- alpha-gallium oxide (space group R-3c), gallium monovacancy (V_Ga), defect charge of -3: PBEsol (partly with r2SCAN force constants) + T-matrix (remark: not checked against measurements; the defect's scattering is probably a little low; a charged defect's resonance can depend on the cell's size; the change in the bonds probably reaches beyond the atoms calculated; a lower structure may have been missed; this charge state may not be the stable one) first (lowest) phonon-scattering resonance frequency, from phase shifts, whether sharp or broad 3.8 THz
- cubic calcium fluoride (space group Fm-3m), Na–Na defect pair (Na(Ca)–Na(Ca)), lowest-energy configuration for each charge state: DFT-HSE06 (remark: not checked against measurements) relaxation volume for q = -1, E_F at the VBM 5.6 Å^3, relaxation volume for q = -1, E_F at the CBM -6.6 Å^3
- W (space group Im-3m), ordered alloy with Y on 1 of 16 W sites, neutral W15Y cell of symmetry Pm-3m, in tension along [100], other stresses relaxed: DFT-r2SCAN elastic strain energy per atom under a tensile strain of 15% 277.7 meV per atom, elastic strain energy per atom under a tensile strain of 17.5% 341.8 meV per atom
- CH3N(CH3)CH2C(CH3)O on Al/Ni-terminated NiAl(110) + 2.4 dmap/nm² precoverage, 1.64 nm² cell, dmap: 1-dimethylamino-2-propoxide: RPBE//rev-vdW-DF2 (remark: the same calculation in rev-vdW-DF2 missed its lab check on clean surfaces; the layer has a lower arrangement that the search missed; the clean surface's cell may differ in width; it binds differently on the clean surface) E_ads − E_ads(clean surface), positive if weaker -0.14 eV
- bare, unpassivated (-111) surface of the monoclinic polymorph of ZrO2, O atom (bonded to O and 2 Zr of the surface) of adsorbed atomic O, areal coverage of 0.75 per square nanometer: r2SCAN on r2SCAN+rVV10 geometries ground-state q_Bader(O) -0.63 e
- H loss from HCN* to give CN* and H* on the Si-terminated (110) facet of Mo3Si already carrying 17.7 Si adatoms per nm², slab cell with a surface area of 1.35 nm²: r2SCAN+rVV10//rev-vdW-DF2 (remark: the same calculation in rev-vdW-DF2 missed its lab check on clean surfaces' barriers; the surface itself rearranges; the search may have missed a lower arrangement of the layer; the clean surface was searched harder than the layer; the saddle is mainly another motion than the bond's breaking) coverage-induced shift of the transition-state energy from its clean-surface value, both relative to the gas phase 0.41 eV
- bare Si0.5Ge0.5(100), with buckled dimers (p(2×2)), surface Ge atom (bonded to 2 Si and Ge, and to Si of the adsorbate; 0.4 Å below the adsorbate-free surface's top heavy atom) beside reacted trisilylamine (split into SiH3 (on Ge) and H6NSi2 (on Si)), coverage 0.82 per nm²: r2SCAN ΔSCF on r2SCAN+rVV10 geometries (remark: its lab check passed, but had no case like this; one random arrangement of the alloy; a 3p hole stands in for the 3d one; other products may be lower) Ge 3d5/2 core-level binding energy (CLBE, from the surface's pre-adsorption vacuum level, aligned to one measured peak) 33.99 eV, Ge 3d5/2 relative binding energy (substrate line set to zero) 0.08 eV, Ge 3d5/2 XPS shift due to initial-state effects, measured from the substrate's own peak -0.01 eV, ΔBE_final(Ge 3d5/2) vs. substrate peak 0.09 eV
- first intermediate in the aqueous cleavage of the Si-Si bond of SiH(OH)-Si on an edge of a ten-atom cage cut from silicon and capped with H, as on a (100) face (a cluster model of silicon) by water (helped by H3PO4), 3 further explicit waters, etchant at 1 mol/L, associative path; at this point: adduct: B3LYP-D4/C-PCM distance between the central Si and the leaving Si 2.513 Å
- an extra Ti atom in amorphous HfAl2O5, Fermi level at mid-gap: DFT-r2SCAN (remark: not checked against measurements; a learned potential made the glass) most stable charge state 4 e
- amorphous W36Si14N50 with one W atom replaced by Na, site-averaged: DFT-r2SCAN (remark: a learned potential made the glass) Bader partial charge of sodium 0.81 e, atomic volume of Na from Bader analysis 7.0 Å^3, magnetic moment of Na 0 Bohr magnetons, minimum interatomic distance to Na 2.19 Å
- solid Cr(tBu-dad)2, crystalline molecular solid, P-1 symmetry, primitive-cell Z = 4: rev-vdW-DF2 (remark: this method missed its lab check on differences between like compounds; this functional's sublimation energies depend on the pseudopotentials) electronic sublimation energy (no vibrational corrections) 128.3 kJ/mol, ΔH_sub(298 K) estimated as ΔE_static − 2RT 123.4 kJ/mol, cohesive energy of the crystal relative to unrelaxed molecules 133.7 kJ/mol, energy change on relaxing an isolated molecule from its crystal geometry -5.3 kJ/mol
- HfSiO4 (space group I41/amd), Cu on Hf's site, net spin 1 μB at charge -2 and 0 μB at charge -3: DFT-r2SCAN (remark: such energies were too low in their lab check) vertical transition energy for radiative electron capture, initial charge state -2 0.69 eV, vertical photoionisation energy for electron release from charge state -3 2.48 eV, vertical PL energy, valence band hole captured by the defect at q = -3 3.52 eV, E_opt (vertical), hole photoionization to the valence band from charge -2 5.30 eV
- the reaction AlH3(N(CH3)3)* → AlH2(N(CH3)3)* + H* on Mo(110) precovered with 2.3 acac per nm², 1.75 nm² cell, acac: acetylacetonate: optB88-vdW//rev-vdW-DF2 (remark: the same calculation in rev-vdW-DF2 missed its lab check on clean surfaces' barriers; the layer has a lower arrangement that the search missed) E_TS − E(gas-phase reactant) -2.61 eV
- non-crystalline HfO2 layer over a non-crystalline In3GaZn2O8 underlayer, O atom (bonded to 1 O at 1.47 Å and 2 Hf at 2.16 to 2.20 Å; bonded to the added O; 0.1 Å into the amorphous HfO2 from the interface) at interstitial O (charge 0; 0.4 Å into the amorphous In3GaZn2O8 from the interface) in a stack: PBEsol ΔSCF on HSE06 geometries (remark: atoms' shifts narrowly missed their lab check; one small model of the interface) ΔE_B(O 1s) referenced to the average line position inside the a-HfO2 layer without the defect 2.14 eV, initial-state term of the O 1s XPS chemical shift, measured from the mean peak position within the amorphous HfO2 layer of the model without the defect 2.15 eV, core-hole screening part of the oxygen 1s XPS peak shift from the mean position inside the defect-free amorphous HfO2 layer -0.01 eV
- bare anatase TiO2(101), F atom (bonded to Mo, and to Ti of the surface; one of 2 alike) of intact adsorbed MoF6, coverage 0.86 per nm²: r2SCAN ΔSCF on r2SCAN+rVV10 geometries (remark: its lab check passed, but had no case like this; at best metastable, as a reacted form is lower) F 1s core-level binding energy (CLBE, from the surface's pre-adsorption vacuum level, aligned to one measured peak) 690.65 eV
- ZrF4(100) in the β phase, reaction Zr(DME)* + 4 F* → Zr vacancy + ZrF4(DME)(g) (DME = 1,2-dimethoxyethane) at a top Zr atom (originally bonded to 6 F), 1.54 nm² slab cell: ωB97M-V//r2SCAN+rVV10 (remark: not checked against measurements) E_des(etch product) 3.95 eV
- amorphous InGaZnO4 with a low mass density of 4.75 g cm⁻³, Zn atom (bonded to 4 O; 2.47 Å from the defect) at an O vacancy (charge +2; the missing O was bonded to 1 In and 3 Zn; nearest metals Zn at 2.0 Å, Zn at 2.5 Å, In at 2.5 Å, Zn at 2.9 Å and Zn at 3.2 Å): DFT-r2SCAN (remark: such values missed their lab check; a learned potential made the glass) QCC C_Q for Zn-67 -40.5 MHz, asymmetry parameter η of the electric field gradient tensor 0.88
- product complex of the gas-phase abstraction Rh(Me-amd)(CO)2 + O → Rh(CH3NC(CH2)NCH3)(CO)2 + OH, triplet; Me-amd: N,N'-dimethylacetamidinate: PW6B95-D3(BJ)//ωB97X-D3(BJ) (remark: not checked against measurements) enthalpy change from the free reactants at 298 K -122.4 kJ/mol
- grain boundary diffusion of Zr along the Σ5 (210)[001] symmetric tilt grain boundary in fcc Al: DFT-PBEsol (remark: the same calculation in r2SCAN missed its lab check) E_segr vs the solute in its ground-state site in bulk Al (<0 = bound) -0.32 eV
- a-InZnO (In:Zn = 2:1), In atom (bonded to 4 O and 1 H; to 5 O without the defect; 2.21 Å from the defect) at an O vacancy holding one H (charge +1; as H on metal; the missing O was bonded to 4 In and 1 Zn; nearest metals Zn at 2.1 Å, In at 2.3 Å, In at 2.3 Å, In at 2.5 Å and In at 2.7 Å): HSE06 on r2SCAN geometries (remark: such values missed their lab check, which had only other elements; a learned potential made the glass) ¹¹⁵In NMR quadrupolar coupling parameter C_Q 196 MHz
- a-InZnO (In:Zn = 1:2), O atom (bonded to 1 In and 3 Zn; 3.97 Å from the defect) at interstitial H (charge +1; as a hydroxyl; nearest metals Zn at 2.4 Å, Zn at 2.5 Å, Zn at 2.6 Å, In at 2.7 Å and Zn at 3.0 Å): LAK on r2SCAN geometries (remark: such values missed their lab check; a learned potential made the glass) ¹⁷O quadrupolar coupling constant C_Q 2.63 MHz
- the gas-phase ligand exchange Rh(EtCp)(CO)2 + Al(CH3)3 → Rh(CH3)(CO)2 + Al(EtCp)(CH3)2: PBE0-D3(BJ) on a saddle from the learned potential OrbMol-v2 (remark: not checked against measurements; DFT didn't confirm this saddle) E_el(TS) − E_el(separated reactants) for singlet step 2 of 2 25.2 kJ/mol
- Ge(100)-p(2×2) (clean, buckled dimers), band of the C-C stretch of CH3 bonded to C (mixed with the rock of CH3 bonded to N; the highest in wavenumber of 3 such; one mode per cell) at the reacting site after the step Hf(NEtMe)4 → Hf(NEtMe)3* + NEtMe*, 1.3 nm² per periodic cell: rev-vdW-DF2 (remark: the product may have lower forms) mean bond distance of the stretching bonds 1.518 Å
- hydroxylated α-Al2O3(0001), with 15.3 bridging OH per nm², band of the bend of OH bonded to two Al (the highest in wavenumber of 3 such; one mode per cell) at the reacting site after the step O-H* + O-Hf(OH)3* → (O)2Hf(OH)2* + H2O (earlier: HfCl4 binds at O-H and loses Cl as HCl, then H2O replaces the grafted group's Cl with OH, releasing HCl (three times)), 1.4 nm² cell: rev-vdW-DF2 (remark: not checked against measurements; the product may have lower forms) out-of-plane IR intensity per cell 25 km/mol
- IrCl3 adsorbed on Si-terminated IrSi(011) (axes b < a < c) precovered with 7.6 Cl per nm², 1.57 nm² cell: RPBE//rev-vdW-DF2 (remark: a rough estimate, and no saddle; the path's top lies elsewhere) ΔE_pen of the molecule through the layer, relative to the free gas-phase molecule 2.88 eV
- monoclinic hafnium oxide, Ca–vacancy defect pair (Ca(Hf)–V(O)), charge -1, spin 1/2, on the O site with 3 Hf at a mean 2.08 Å, about C1 symmetry, nucleus: Ca with 6 O at 2.18 to 2.35 Å, part of the defect, 4.01 Å from the atom with the most spin: DD-PBE0 on HSE06 geometries (remark: the isotropic part lacks core polarization) isotropic ⁴³Ca hyperfine coupling a -19.5 MHz, anisotropic ⁴³Ca hyperfine constant b (A∥ = a + 2b) -2.23 MHz
- 4H-silicon carbide, Be–O defect pair (Be(Si)–O(i)), lowest-energy configuration for each charge state: DFT-r2SCAN (remark: not checked against measurements) relaxation volume for q = -2, E_F at the VBM 7.8 Å^3, relaxation volume for q = -2, E_F at the CBM 7.1 Å^3, dE_f/dε_∥ ((001) biaxial strain, tension positive, charge state -2, E_F = E_VBM) -16 meV/%, strain derivative of the defect formation energy for uniaxial stress along [100] (tensile strain positive), charge state -2, E_F at the VBM, minimum over defect orientations -24 meV/%, max. dE_f/dε over orientations (uniaxial stress ∥ [100], tensile ε > 0, q = -2, E_F = E_VBM) 28 meV/%
- barium-doped ZrO2, antipolar orthorhombic phase (Pbca), 6.25% of cation sites doped, 3.12% of oxygen sites vacant as compensation, lattice-matched to the polar phase's (001) plane under +2% biaxial strain, own minimum-energy orientation, cation disorder from a single Zr30Ba2O62 SQS: DFT (LDA) (remark: not checked against measurements) film energy relative to the polar orthorhombic phase (Pca2_1) film -37.6 meV per formula unit
- O vacancy near the amorphous La2O3/amorphous SiO2 interface, d = 4.0 Å from interface 2 into a-La2O3, local coordination 4 × La: TASK (remark: one site in one model; the same calculation in HSE06 missed its lab check) thermodynamic transition level ε(0/-1) relative to the valence band maximum of amorphous La2O3 3.77 eV
- wurtzite-phase Zn0.67Mg0.33O in which selenium occupies 4.17% of the anion positions, stress-free, Zn32Mg16O46Se2 SQS supercell, one configuration: DFT-r2SCAN (remark: the same calculation in r2SCAN+rVV10 missed its lab check) ion-clamped dielectric constant perpendicular to c 3.80, ε∞ (E ∥ c) 3.89
- clean (0001) surface of β-Si3N4, N atom (in C6H14NSi; bonded to 2 C and Si) of reacted SiH3(NiPr2) (split into C6H14NSi (on N and Si), H (on Si) and 2 × H (on N)), areal coverage of 0.67 per square nanometer: r2SCAN+rVV10 (remark: the surface is metastable, as it has a lower form; other products may be lower) r(N-C) 1.47 Å, r(N-Si) 1.74 Å, height along the surface normal, measured from the adsorbate-free slab's topmost heavy atom 2.0 Å
- wurtzite aluminum nitride, Mg–S defect pair (Mg(Al)–S(N)), lowest-energy configuration for each charge state: DD-r2SCAN (remark: not checked against measurements) relaxation volume of the defect with charge 0 16.0 Å^3, slope of the defect formation energy versus biaxial strain in the (001) plane (tensile positive) for charge state 0 -378 meV/%, strain derivative of the defect formation energy under uniaxial tension along [100], charge state 0 -135 meV/%